Computed values

crystal	symmetry	case	method	result
Cd5SSe2Te2	Cm, no. 8	(010) surface, t_film = 6.6 Å	mBEEF	ionisation energy 5.87 eV
W6Mo	I4/mmm, no. 139	(100) surface, t_film = 4.7 Å	DFT-PBEsol	surface energy per unit area 4.29 J m⁻²